{"formula": "Sr-Sn co-doped wurtzite GaN with 4.17% Sr and 4.17% Sn on the cation sites", "case": "stress-free, one quasi-random Ga44Sr2Sn2N48 cell, uniform polarization reversal through the layered hexagonal structure", "xc": "GGA-PBEsol", "remark": "the same calculation in r2SCAN+rVV10 missed its lab check; real films switch at far lower fields", "theoretical intrinsic coercivity from the steepest slope of the polarization-reversal path, forward [MV/cm]": 37.6, "intrinsic coercive field from the maximum slope of the switching path, backward [MV/cm]": 37.3}
{"formula": "polar orthorhombic (Pca21) Hf0.5Zr0.5O2 with Ba on 3.12% of the cation sites and compensating vacancies on 1.56% of the O sites", "case": "(111) film at -3% biaxial strain, one quasi-random Zr16Hf15BaO63 cell, uniform polarization reversal with oxygen crossing the cation planes, through Pbcm", "xc": "r²SCAN", "remark": "the same calculation in r2SCAN+rVV10 missed its lab check; real films switch at far lower fields", "theoretical intrinsic coercivity from the steepest slope of the polarization-reversal path, forward [MV/cm]": 15.6, "intrinsic coercive field from the maximum slope of the switching path, backward [MV/cm]": 17.5}
{"formula": "polar orthorhombic (Pca21) ZrO2 with N on 1.56% of the anion sites and Cl on 1.56% of the anion sites", "case": "stress-free, Zr32O62NCl cell, uniform polarization reversal with oxygen crossing the cation planes, through Pbcm", "xc": "DFT-LDA", "remark": "the same calculation in r2SCAN+rVV10 missed its lab check; real films switch at far lower fields", "theoretical intrinsic coercivity from the steepest slope of the polarization-reversal path, forward [MV/cm]": 13.9, "intrinsic coercive field from the maximum slope of the switching path, backward [MV/cm]": 13.7}
{"formula": "polar orthorhombic (Pca21) Hf0.5Zr0.5O2 with uncompensated vacancies on 3.12% of the O sites", "case": "(111) film at +2% biaxial strain, one quasi-random Hf16Zr16O62 cell, uniform polarization reversal through the tetragonal structure", "xc": "r2SCAN+rVV10", "remark": "this method missed its lab check; the tetragonal structure is distorted; real films switch at far lower fields", "theoretical intrinsic coercivity from the steepest slope of the polarization-reversal path, forward [MV/cm]": 12.4, "intrinsic coercive field from the maximum slope of the switching path, backward [MV/cm]": 14.5}
{"formula": "ZrO2 in the polar orthorhombic Pca2_1 phase", "case": "(011) film at +1% biaxial strain, uniform polarization reversal with oxygen crossing the cation planes, through Pbcm", "xc": "r2SCAN+rVV10", "remark": "this method missed its lab check; real films switch at far lower fields", "theoretical intrinsic coercivity from the steepest slope of the polarization-reversal path, forward [MV/cm]": 13.6, "intrinsic coercive field from the maximum slope of the switching path, backward [MV/cm]": 13.6}
{"formula": "Pca2₁ Hf0.5Zr0.5O2 with Ge on 3.12% and Ce on 3.12% of the cation sites", "case": "stress-free, one quasi-random Hf15Zr15GeCeO64 cell, uniform polarization reversal with oxygen crossing the cation planes, through Pbcm", "xc": "DFT-LDA", "remark": "the same calculation in r2SCAN+rVV10 missed its lab check; real films switch at far lower fields", "theoretical intrinsic coercivity from the steepest slope of the polarization-reversal path, forward [MV/cm]": 15.4, "intrinsic coercive field from the maximum slope of the switching path, backward [MV/cm]": 16.1}
{"formula": "polar orthorhombic (Pca21) Hf0.5Zr0.5O2 with La on 3.12% of the cation sites and F on 1.56% of the anion sites", "case": "stress-free, one quasi-random Zr16Hf15LaO63F cell, uniform polarization reversal with the polar and spacer layers swapping roles", "xc": "r2SCAN+rVV10", "remark": "this method missed its lab check; another path to the same state is lower; real films switch at far lower fields", "theoretical intrinsic coercivity from the steepest slope of the polarization-reversal path, forward [MV/cm]": 15.2, "intrinsic coercive field from the maximum slope of the switching path, backward [MV/cm]": 13.1}
{"formula": "wurtzite AlN with Zn on 16.7% of the cation sites and Zr on 16.7% of the cation sites", "case": "(0001) film at -1% biaxial strain, one quasi-random Al32Zn8Zr8N48 cell, uniform polarization reversal through the layered hexagonal structure", "xc": "GGA-PBEsol", "remark": "the same calculation in r2SCAN+rVV10 missed its lab check; real films switch at far lower fields", "theoretical intrinsic coercivity from the steepest slope of the polarization-reversal path, forward [MV/cm]": 28.8, "intrinsic coercive field from the maximum slope of the switching path, backward [MV/cm]": 28.8}
{"formula": "polar orthorhombic (Pca21) Hf0.25Zr0.75O2 with Y on 12.5% of the cation sites and compensating vacancies on 3.12% of the O sites", "case": "stress-free, one quasi-random Zr21Hf7Y4O62 cell, uniform polarization reversal with the polar and spacer layers swapping roles", "xc": "r2SCAN+rVV10", "remark": "this method missed its lab check; a more distorted form of the stress-free polar phase is lower; real films switch at far lower fields", "theoretical intrinsic coercivity from the steepest slope of the polarization-reversal path, forward [MV/cm]": 6.9, "intrinsic coercive field from the maximum slope of the switching path, backward [MV/cm]": 4.0}
{"formula": "wurtzite ZnO with Be on 8.33% of the cation sites", "case": "(0001) film at -1% biaxial strain, one quasi-random Zn44Be4O48 cell, uniform polarization reversal through the layered hexagonal structure", "xc": "r2SCAN+rVV10", "remark": "this method missed its lab check; real films switch at far lower fields", "theoretical intrinsic coercivity from the steepest slope of the polarization-reversal path, forward [MV/cm]": 35.4, "intrinsic coercive field from the maximum slope of the switching path, backward [MV/cm]": 36.0}
{"formula": "polar orthorhombic (Pca21) HfO2 with Al on 12.5% of the cation sites and compensating vacancies on 3.12% of the O sites", "case": "(001) film at 0% biaxial strain, one quasi-random Hf28Al4O62 cell, uniform polarization reversal with the polar and spacer layers swapping roles", "xc": "DFT-LDA", "remark": "the same calculation in r2SCAN+rVV10 missed its lab check; a more distorted form of the stress-free polar phase is lower; real films switch at far lower fields", "theoretical intrinsic coercivity from the steepest slope of the polarization-reversal path, forward [MV/cm]": 5.9, "intrinsic coercive field from the maximum slope of the switching path, backward [MV/cm]": 6.1}
{"formula": "polar orthorhombic (Pca21) HfO2 with La on 6.25% of the cation sites and H on 3.12% of the anion sites", "case": "stress-free, one quasi-random Hf30La2O62H2 cell, uniform polarization reversal with oxygen crossing the cation planes, through Pbcm", "xc": "r2SCAN+rVV10", "remark": "this method missed its lab check; real films switch at far lower fields", "theoretical intrinsic coercivity from the steepest slope of the polarization-reversal path, forward [MV/cm]": 17.4, "intrinsic coercive field from the maximum slope of the switching path, backward [MV/cm]": 17.4}
{"formula": "Ca-Zr co-doped wurtzite GaN with 8.33% Ca and 8.33% Zr on the cation sites", "case": "(0001) film at +2% biaxial strain, one quasi-random Ga40Ca4Zr4N48 cell, uniform polarization reversal through the layered hexagonal structure", "xc": "r2SCAN+rVV10", "remark": "this method missed its lab check; real films switch at far lower fields", "theoretical intrinsic coercivity from the steepest slope of the polarization-reversal path, forward [MV/cm]": 28.3, "intrinsic coercive field from the maximum slope of the switching path, backward [MV/cm]": 27.6}
{"formula": "wurtzite AlN with In on 16.7% of the cation sites and Y on 16.7% of the cation sites", "case": "stress-free, one quasi-random Al32In8Y8N48 cell, uniform polarization reversal through the layered hexagonal structure", "xc": "DFT-LDA", "remark": "the same calculation in r2SCAN+rVV10 missed its lab check; real films switch at far lower fields", "theoretical intrinsic coercivity from the steepest slope of the polarization-reversal path, forward [MV/cm]": 24.9, "intrinsic coercive field from the maximum slope of the switching path, backward [MV/cm]": 25.4}
{"formula": "Pca2₁ ZrO2 with Y on 6.25% and Nb on 6.25% of the cation sites", "case": "(001) film at +2% biaxial strain, one quasi-random Zr28Y2Nb2O64 cell, uniform polarization reversal with oxygen crossing the cation planes, through Pbcm", "xc": "r2SCAN+rVV10", "remark": "this method missed its lab check; real films switch at far lower fields", "theoretical intrinsic coercivity from the steepest slope of the polarization-reversal path, forward [MV/cm]": 13.4, "intrinsic coercive field from the maximum slope of the switching path, backward [MV/cm]": 13.3}
{"formula": "polar orthorhombic (Pca21) ZrO2 with Al on 3.12% of the cation sites and Cl on 1.56% of the anion sites", "case": "stress-free, one quasi-random Zr31AlO63Cl cell, uniform polarization reversal with oxygen crossing the cation planes, through Pbcm", "xc": "r2SCAN+rVV10", "remark": "this method missed its lab check; real films switch at far lower fields", "theoretical intrinsic coercivity from the steepest slope of the polarization-reversal path, forward [MV/cm]": 13.4, "intrinsic coercive field from the maximum slope of the switching path, backward [MV/cm]": 13.4}
{"formula": "polar orthorhombic (Pca21) HfO2 with Ca on 6.25% of the cation sites and compensating vacancies on 3.12% of the O sites", "case": "(001) film at +2% biaxial strain, one quasi-random Hf30Ca2O62 cell, uniform polarization reversal with the polar and spacer layers swapping roles", "xc": "DFT-LDA", "remark": "the same calculation in r2SCAN+rVV10 missed its lab check; real films switch at far lower fields", "theoretical intrinsic coercivity from the steepest slope of the polarization-reversal path, forward [MV/cm]": 16.4, "intrinsic coercive field from the maximum slope of the switching path, backward [MV/cm]": 16.6}
{"formula": "polar orthorhombic (Pca21) Hf0.5Zr0.5O2", "case": "(011) film at +1% biaxial strain, one quasi-random Hf16Zr16O64 cell, uniform polarization reversal with oxygen crossing the cation planes, through Pbcm", "xc": "DFT-LDA", "remark": "the same calculation in r2SCAN+rVV10 missed its lab check; real films switch at far lower fields", "theoretical intrinsic coercivity from the steepest slope of the polarization-reversal path, forward [MV/cm]": 16.3, "intrinsic coercive field from the maximum slope of the switching path, backward [MV/cm]": 16.6}
{"formula": "Hf0.5Zr0.5O2 (polar orthorhombic, Pca2_1) with La on 6.25% of cation sites and O-site vacancies of which 1.56% of O sites are compensating and 1.56% uncompensated", "case": "stress-free, one quasi-random Hf15Zr15La2O62 cell, uniform polarization reversal with the polar and spacer layers swapping roles", "xc": "r²SCAN", "remark": "the same calculation in r2SCAN+rVV10 missed its lab check; real films switch at far lower fields", "theoretical intrinsic coercivity from the steepest slope of the polarization-reversal path, forward [MV/cm]": 9.4, "intrinsic coercive field from the maximum slope of the switching path, backward [MV/cm]": 6.1}
{"formula": "Pca2₁ HfO2 with Ca on 6.25% and Ta on 12.5% of the cation sites", "case": "stress-free, one quasi-random Hf26Ta4Ca2O64 cell, uniform polarization reversal with the polar and spacer layers swapping roles", "xc": "r2SCAN+rVV10", "remark": "this method missed its lab check; real films switch at far lower fields", "theoretical intrinsic coercivity from the steepest slope of the polarization-reversal path, forward [MV/cm]": 11.4, "intrinsic coercive field from the maximum slope of the switching path, backward [MV/cm]": 11.4}
{"formula": "ZrO2 (Pca2₁) doped with Ti at 12.5% of the cation sublattice", "case": "(001) film at -2% biaxial strain, one quasi-random Zr28Ti4O64 cell, uniform polarization reversal through the tetragonal structure", "xc": "GGA-PBEsol", "remark": "the same calculation in r2SCAN+rVV10 missed its lab check; real films switch at far lower fields", "theoretical intrinsic coercivity from the steepest slope of the polarization-reversal path, forward [MV/cm]": 9.3, "intrinsic coercive field from the maximum slope of the switching path, backward [MV/cm]": 14.3}
{"formula": "Zn-Hf co-doped wurtzite GaN with 16.7% Zn and 16.7% Hf on the cation sites", "case": "(0001) film at 0% biaxial strain, one quasi-random Ga32Zn8Hf8N48 cell, uniform polarization reversal through the layered hexagonal structure", "xc": "GGA-PBEsol", "remark": "the same calculation in r2SCAN+rVV10 missed its lab check; real films switch at far lower fields", "theoretical intrinsic coercivity from the steepest slope of the polarization-reversal path, forward [MV/cm]": 29.0, "intrinsic coercive field from the maximum slope of the switching path, backward [MV/cm]": 29.4}
{"formula": "B-Y co-doped wurtzite AlN with 4.17% B and 4.17% Y on the cation sites", "case": "stress-free, one quasi-random Al44B2Y2N48 cell, uniform polarization reversal through the layered hexagonal structure", "xc": "r²SCAN", "remark": "the same calculation in r2SCAN+rVV10 missed its lab check; real films switch at far lower fields", "theoretical intrinsic coercivity from the steepest slope of the polarization-reversal path, forward [MV/cm]": 33.2, "intrinsic coercive field from the maximum slope of the switching path, backward [MV/cm]": 34.7}
{"formula": "Ca-Sn co-doped wurtzite AlN with 25% Ca and 25% Sn on the cation sites", "case": "stress-free, one quasi-random Al24Ca12Sn12N48 cell, uniform polarization reversal through the layered hexagonal structure", "xc": "r²SCAN", "remark": "the same calculation in r2SCAN+rVV10 missed its lab check; real films switch at far lower fields", "theoretical intrinsic coercivity from the steepest slope of the polarization-reversal path, forward [MV/cm]": 25.5, "intrinsic coercive field from the maximum slope of the switching path, backward [MV/cm]": 22.4}